Calculated properties

a collision-limit estimate on ωB97M-V//PBE0-D3(BJ) predicts that the gas-phase reaction TiEt → Ti + Et (remark: not checked against measurements; a ground state's spin is unsure) has an upper bound on log10(k∞/s⁻¹) at 200 °C of -3.2, an upper bound on log10(k∞/s⁻¹) at 300 °C of 0.2 and an upper bound on log10(k∞/s⁻¹) at 400 °C of 2.6.
r²SCAN+rVV10 gives Mg in place of Hf at the 180° domain wall on (010) in polar orthorhombic (Pca21) Hf0.5Zr0.5O2 (with the tetragonal pattern reversed and the polar layers in register, which is locally Pbca, cations ordered in planes that alternate along c, charge -2, defect at (0, 0, 0) of the non-polar parent's cell, one defect per 53 Å² of wall) a smallest Mg bond length, most stable domain-wall configuration of 2.05 Å, a QB(Mg), lowest-energy site at the wall of 1.78 e, a distance from Mg to its nearest bonded neighbor in the preferred domain of 2.05 Å and a net Bader charge of Mg in the lower-energy domain of 1.78 e.
transition-state theory on ωB97M(2)//PBE0-D3(BJ) gives the gas-phase reaction HfCp2(NMe2)2 → HfCp2H(NMe2) + MeN=CH2 (remark: not checked against measurements) a log10 k_uni (s⁻¹) in the high-pressure limit at 200 °C of -11.3, a log10 k_uni (s⁻¹) in the high-pressure limit at 300 °C of -7.0 and a log10 k_uni (s⁻¹) in the high-pressure limit at 400 °C of -4.1.
B3LYP-D4/C-PCM with no outer waters gives aqueous [Si(C4H4O5)(OH)2(H2O)] (trigonal bipyramidal, singlet, ligand bound by 1 alcohol O and 1 carboxyl O, protonated at carboxyl O; ligand, in any protonation state: L-malate) a length of the O–H bond to the most positive H atom of 0.974 Å, a zero-point energy (ZPE) of 379.1 kJ mol⁻¹ and a number of atoms directly bonded to the silicon atom of 5.
HSE06 hybrid DFT gives a vacancy–Bi defect pair (VSi–BiSi) in Si (net magnetization 1 μB (q = 0), 2 μB (q = -1)) (remark: the spin is unsure; may be a broken-symmetry spin state) a generalised configuration coordinate offset ΔQ between the 0 and -1 charge states of 1.96 amu^½ Å and a ΔR_max between charge states 0 and -1 of 0.16 Å.
r²SCAN ΔSCF on r²SCAN+rVV10 geometries predicts that a surface N atom (bonded to 2 H and Si, and to Hf of the adsorbate; 0.1 Å above the adsorbate-free surface's top heavy atom) beside intact adsorbed HfBr4 on amorphous Si3N4 with 4.3 NH2 and 4.3 NH per nm² (coverage 0.86 per nm²) (remark: its lab check passed, but had no case like this; one small patch, and a learned potential made the glass; the surface is metastable, as it has a lower form; at best metastable, as a reacted form is lower) has a N 1s core-electron binding energy (CEBE) from the adsorbate-free substrate's vacuum level on a scale anchored to one measured line of 403.37 eV, a N 1s chemical shift referenced to the substrate's own N 1s line of 2.35 eV, a N 1s CLS in the initial-state approximation, relative to the substrate peak of 1.76 eV and a N 1s final-state shift vs. the substrate line of 0.59 eV.
r2SCAN meta-GGA predicts that an O atom (bonded to 3 In; to 4 In without the defect; 3.12 Å from the defect) at an O vacancy holding one H (charge +1; as H on metal; the missing O was bonded to 4 In; nearest metals In at 2.1 Å, In at 2.2 Å, In at 2.6 Å, In at 3.0 Å and In at 3.5 Å) in amorphous In-Zn mixed oxide with a molar In-to-Zn ratio of 2:1 (remark: not checked against measurements; a learned potential made the glass; without the cell's charged background, about 0.2 eV higher per unit of positive charge; with the core hole its sign may differ) has an O 1s binding energy shift in the initial-state approximation, relative to the O mean in the pristine film of -0.87 eV and an initial-state oxygen 1s core-electron binding energy minus that of the same atom without the defect of -0.21 eV.
scalar-relativistic r²SCAN gives a neutral Al atom interacting with a neutral Br atom in vacuum (lowest state identified, spin-unrestricted SCF) a twice the total spin projection (2S_z) at 1.3 Å of 0.00, a twice the total spin projection (2S_z) at 1.4 Å of 0.00, a twice the total spin projection (2S_z) at 1.5 Å of 0.00, a twice the total spin projection (2S_z) at 1.6 Å of 0.00, a twice the total spin projection (2S_z) at 1.8 Å of 0.00 and a twice the total spin projection (2S_z) at 2 Å of 0.00.
B2GP-PLYP-D3(BJ)//ωB97X-D3(BJ) gives the gas-phase dissociation TaH2Cl → TaHCl + H (remark: not checked against measurements; a ground state's spin is unsure) a D_0 of 3.19 eV.
r²SCAN on r²SCAN+rVV10 geometries predicts that a C atom (bonded to 3 H and C) of intact adsorbed EtOH on HfO₂(001) (monoclinic, clean surface) (adsorption density 0.95 nm⁻²) (remark: the surface is metastable, as it has a lower form; at best metastable, as a reacted form is lower) has a Bader charge on C in the ground state of 0.04 e, a q_Bader(C) with the core hole (hole charge included) of -1.11 e and a change in adsorbate Bader electron population from the ground state to the core-hole state (overestimates electron transfer) of 0.11.
RPBE predicts that C substituting for V in an off-center position in VSi₂ (space group P6₂22) (remark: not checked against measurements) has a ΔEf relative to the most stable C site (V-rich limit set by E_f = 0 for a native defect) of 3.48 eV, a ΔEf relative to the most stable C site (Si-rich limit set by E_f = 0 for a native defect) of 0.00 eV and a formation energy relative to the most stable C site, at the midpoint of the chemical potential range of 1.45 eV.
rev-vdW-DF2 predicts that Mo(OH)Cl4 adsorbed on Si-terminated Mo5Si3(110) (remark: this method missed its lab check) has a formation energy ΔEf with respect to solid molybdenum and gaseous HCl, H₂O and H₂ of -4.65 eV.
ωB97M-V//ωB97X-D3(BJ) predicts that gaseous GaMe(NCO) (name: (isocyanato)(methyl)gallium) (remark: not checked against measurements) has a vertical ionization energy of 8.01 eV, an ionization energy (adiabatic) of 6.89 eV, a vertical electron affinity EA_v of 1.43 eV, an electron affinity E(optimized neutral) − E(optimized anion) of 1.97 eV and a VDE of the anion of 2.35 eV.
r2SCAN meta-GGA predicts that Cr substituting for Ga at the Ga core of a 90° Shockley partial in GaAs (space group F4̄3m) (Burgers vector 1/6⟨112⟩, line along ⟨110⟩, glide plane (111), core structure: glide set, with the double-period reconstruction, one defect per 16.0 Å of line) (remark: not checked against measurements; includes the potential of a charged line, which depends on the cell) has a core-site defect level (+1/0) above bulk Ev of 0.46 eV and a core-site defect level (0/-1) above bulk Ev of 0.71 eV.
LAK on r²SCAN geometries predicts that a Ga atom (bonded to 4 O; 3.69 Å from the defect) at an O vacancy holding one H (charge -1; as H on metal; the missing O was bonded to 2 In and 1 Ga; nearest metals In at 1.8 Å, In at 2.1 Å, Ga at 2.1 Å, In at 3.7 Å and Ga at 3.7 Å) in amorphous In-Ga mixed oxide with a molar In-to-Ga ratio of 1:1 (remark: such values missed their lab check; a learned potential made the glass; metals trap two of the electrons, and in HSE06 such forms are almost never as stable as charge +1; the sign means little, as η is near 1) has a ⁷¹Ga NMR quadrupolar coupling parameter C_Q of -4.4 MHz.
optB88-vdW on rev-vdW-DF2 geometries predicts that an ordered monolayer of the phosphonic acid C6H6F9O3P (R-PO(OH)2 → RPO3H* + ½ H2, R = 1H,1H,2H,2H-perfluorohexyl) on pristine W(110) (remark: this kind of calculation missed its lab check) has a packing density with the lowest energy per molecule among 2.36, 2.83 and 3.54 of 3.54 molecules/nm².